OH-terminated α-cristobalite SiO2(101) bearing 4.9 single Si–OH groups per square nanometer, C atom (in C6H19AlN3; bonded to 3 H and N; C-N 1.48 Å; one of 2 alike) of reacted Al(NMe2)3 (turned into C6H19AlN3 (with H from the slab, on O)), coverage 0.61 × 10¹⁴ cm⁻² by r²SCAN on r²SCAN+rVV10 geometries (remark: other products may be lower) => C Bader charge (ground state) 0.27 e, Q_Bader of C (final state, incl. core-hole charge) -0.81 e, extra electrons in the adsorbate's Bader volumes with the core hole relative to the ground state (overestimate of charge transfer) 0.06, initial-state C 1s CLS range over like atoms (max − min) 0.37 eV
pristine (-111) facet of m-HfO2, C atom (bonded to O and Mo, and to O of the surface) of intact adsorbed Mo(CO)6, coverage 0.76 × 10¹⁴ cm⁻² by r²SCAN on r²SCAN+rVV10 geometries => C Bader charge (ground state) 1.23 e
hydroxylated α-Al2O3(0001) surface with 15.3 bridging OH groups per nm², C atom (bonded to 3 H and B; one of 3 alike) of intact adsorbed BMe3, coverage 0.73 × 10¹⁴ cm⁻² by r²SCAN on r²SCAN+rVV10 geometries => C Bader charge (ground state) -0.61 e, Q_Bader of C (final state, incl. core-hole charge) -1.33 e, extra electrons in the adsorbate's Bader volumes with the core hole relative to the ground state (overestimate of charge transfer) 0.10, initial-state C 1s CLS range over like atoms (max − min) 0.11 eV
pristine ruthenium (0001) substrate, C atom (bonded to 3 C, and to Ru of the surface) of intact adsorbed benzaldehyde, coverage 0.99 × 10¹⁴ cm⁻² by r²SCAN on r²SCAN+rVV10 geometries => C Bader charge (ground state) -0.10 e, Q_Bader of C (final state, incl. core-hole charge) -1.18 e, extra electrons in the adsorbate's Bader volumes with the core hole relative to the ground state (overestimate of charge transfer) 0.86
pristine molybdenum (110) substrate, C atom (in C10H14CuO4; bonded to O and 2 C, and to 2 Mo of the surface) of the adsorbed product of the step Cu(acac)2 → Cu(acac)* + acac*, coverage 0.89 × 10¹⁴ cm⁻² by r²SCAN on r²SCAN+rVV10 geometries (remark: the product may have lower forms) => C Bader charge (ground state) 0.18 e, Q_Bader of C (final state, incl. core-hole charge) -0.60 e, extra electrons in the adsorbate's Bader volumes with the core hole relative to the ground state (overestimate of charge transfer) 0.80
(OH + H)/Si(100)-(2×1) (one pair per dimer, all OH on one side of the row), C atom (in C5H9N2, which has no bond to the surface; bonded to H, C and N; one of 2 alike) of reacted 1,3-dimethylimidazol-2-ylidene (turned into C5H9N2 (with H from the slab, with no bond to the surface)), coverage 0.85 × 10¹⁴ cm⁻² by r²SCAN on r²SCAN+rVV10 geometries (remark: other products may be lower; less sure, as electrons probably drifted into a level that the hole pulls down) => Q_Bader of C (final state, incl. core-hole charge) -0.78 e, extra electrons in the adsorbate's Bader volumes with the core hole relative to the ground state (overestimate of charge transfer) 0.11
distorted cubic TaN(100) without adsorbates, C atom (in C4F2; bonded to F and C, and to N of the surface) of reacted hexafluorobutadiene (split into C4F2 (on N and Ta) and 4 × F (on Ta)), coverage 0.65 × 10¹⁴ cm⁻² by r²SCAN on r²SCAN+rVV10 geometries (remark: the thin slab distorts; the surface is metastable, as it has a lower form; other products may be lower) => C Bader charge (ground state) 1.05 e, Q_Bader of C (final state, incl. core-hole charge) -0.09 e, extra electrons in the adsorbate's Bader volumes with the core hole relative to the ground state (overestimate of charge transfer) 1.44
pristine iridium (111) substrate, C atom (bonded to 3 H and C; one of 2 alike) of intact adsorbed iPrOH, coverage 0.98 × 10¹⁴ cm⁻² by r²SCAN on r²SCAN+rVV10 geometries => C Bader charge (ground state) 0.04 e, Q_Bader of C (final state, incl. core-hole charge) -1.10 e, extra electrons in the adsorbate's Bader volumes with the core hole relative to the ground state (overestimate of charge transfer) 0.29, initial-state C 1s CLS range over like atoms (max − min) 0.30 eV
bare TiN(100), C atom (bonded to H and 2 C, and to Ti of the surface; one of 2 alike) of intact adsorbed benzaldehyde, coverage 0.86 per nm² by r²SCAN on r²SCAN+rVV10 geometries => C Bader charge (ground state) -0.25 e, Q_Bader of C (final state, incl. core-hole charge) -1.31 e, extra electrons in the adsorbate's Bader volumes with the core hole relative to the ground state (overestimate of charge transfer) 0.65, initial-state C 1s CLS range over like atoms (max − min) 0.29 eV